compound; space group; experiment; method; result
delafossite AlCuO₂; R3̄m; density = 5.104 g/cm³ (rhombohedral, X-ray); r2SCAN+U; "density 5.12 g/cm³; energy above competing phases -43 meV/atom"
ZrTi2N4; P4122; -; DFT (r2SCAN); volume 11.8 Å³ per atom
Bi₂SbSe₅; C2/m; -; DFT (r2SCAN); volume 32.0 Å³ per atom
V₂Mg₃O₅; C2/m; -; r2SCAN+U; "gain of a spin spiral over the lowest collinear order 4.8 meV per magnetic atom; twist of the spin spiral 512 ° per nm; period of the spin spiral 7 Å; angle from collinear of the spiral's nearest spins that turn 76 °"
Mo₂MgSe₇; P1; -; r2SCAN+rVV10; energy of formation -0.70 eV per atom
AgCu3S8; R-3; -; r2SCAN+rVV10; volume 16.7 Å³ per atom
Co3AsP; Pmm2; -; r2SCAN+rVV10; "largest atomic moment 0.96 μB; magnetisation 0.00 T; size of the spin polarisation at Fermi level 0.00 %; lead of parallel spins over the best other order -22 meV per magnetic atom"
FeNa₂O₃; Cc; -; r2SCAN+U; net moment 0.00 μB per atom
AlCoO₃; R32; -; r2SCAN+U; energy of formation -2.27 eV per atom
VAlCa₂O₆; Cc; -; r2SCANh; calculated band gap 2.59 eV
RuTi₂O₆; Pmn2₁; -; r2SCAN+U; calculated band gap 0.27 eV
RuCrTiSi; F4̄3m; -; DFT (r2SCAN); bulk modulus 213 GPa